Computed values

r2SCAN run on RbNaO (rubidium sodium oxide) in R-3m, #166 (remark: doubtful: two programs disagree under PBEsol) finished: atomic volume = 21.3 Å^3/atom
PET-OMat-S (machine-learned potential) run on Y2Sc2AlN5 (yttrium scandium aluminum nitride) in R3m, #160 finished: atomic volume = 12.2 Å^3/atom